First-principles data

## SnNa₃Cl₆ (#146)
r2SCAN+rVV10 results
largest spin magnetic moment in an atom-centered sphere: 0.26 μB

## ScNaRb₂I₆ (#225)
r2SCAN+rVV10 results
E(VB) − E(VB−1): 0.00 eV

## CmOBr (#129)
HSE06 results
calculated band gap: 5.2 eV

## Cu₅PS₄Cl₂ (#38)
HSE06 results
calculated band gap: 2.6 eV

## dipotassium tetracyanoplatinate (#56)
r2SCAN results
calculated direct band gap with SOC: 2.23 eV

## Ag₂SrRb₂H₆ (#166)
r2SCAN results
in-plane (ab) hole effective mass: 1.8 mₑ
m_h* along c: 1.6 mₑ

## AlAmTeO6 (P-31c)
r2SCAN results
electron eff. mass (ab plane): 23 mₑ
c-axis electron effective mass: 16 mₑ

## Ti₄AlS₈ (#166)
r2SCAN results
mean Bader charge on aluminum atoms: 2.30 e
mean Bader charge on titanium atoms: 1.76 e
mean Bader charge on sulfur atoms: -1.17 e

## CrLaSrO₄ (#107)
HSE06 results
calculated band gap: 3.7 eV

## Ga₃MoTi₅ (#193)
r2SCAN results
ΔE_f: -0.4 eV atom⁻¹

## AgYbGe (#189)
r2SCAN results
interband contribution to ε_2 at 0.5 eV: 39
interband contribution to ε_2 at 0.75 eV: 26
interband contribution to ε_2 at 1 eV: 17
interband contribution to ε_2 at 1.25 eV: 11
interband contribution to ε_2 at 1.5 eV: 11
interband contribution to ε_2 at 2 eV: 15

## MnMg₂SbO₆ (#11), 121Sb Mössbauer spectroscopy
r2SCAN results
isomer shift (IS) at the Sb site relative to InSb: 7.90 mm/s
quadrupole coupling eQV_zz at the Sb site: -6.80 mm/s
EFG tensor eigenvalue V_zz for Sb: 15.5 ×10²¹ V/m²
electric field gradient asymmetry η at the antimony nucleus: 0.62

## C₁₄H₁₃NO (#7)
r2SCAN+rVV10 results
electron density-of-states effective mass: 2.3 mₑ
N_C (300 K): 8.6e+19 per cm³
energy offset of the second conduction band from the first: 0.10 eV
hole effective mass: 9.2 mₑ
hole DOS effective mass: 9.2 mₑ
valence band effective density of states N_v at room temperature: 7e+20 per cm³

## RbBi(SO4)2 (R-3)
r2SCAN results
magnitude of e²qQ/h at the Bi site: 30.3 MHz
highest ν_NQR(Bi): 5.05 MHz
EFG tensor eigenvalue V_zz for S: -3.20 ×10²¹ V/m²
electric field gradient asymmetry η at the sulfur nucleus: 0.00
magnitude of e²qQ/h at the S site: 5.37 MHz
highest ν_NQR(S): 2.68 MHz

## ZnZr₃ (#223)
r2SCAN results
interband contribution to ε_2 at 3 eV: 11
interband contribution to ε_2 at 5 eV: 6.1

## BiAsO₃ (#14)
r2SCAN results
As 4p orbital occupancy per atom: 1.8
occupied As 4p band centre relative to the VBM: -4.07 eV
O 2p orbital occupancy per atom: 5.0
occupied O 2p band centre relative to the VBM: -3.24 eV